Calculated properties

1. SrPb2F6 (Immm): DD-RSH-CAM theoretical max. energy gap near EF 7.866 eV, theoretical highest occupied to lowest unoccupied eigenvalue gap 7.866 eV
2. Co6CuPd (Pmm2): r2SCAN electronic DOS in a window of about ±0.4 eV centered on the Fermi energy 0.786 states/eV per atom, spin polarization near the Fermi level -67.07 %, highest spin magnetic moment among all atomic sites 1.910 μ_B, mixing energy relative to Co3Cu and Co3Pd in the P-6m2 structure -12.59 meV atom⁻¹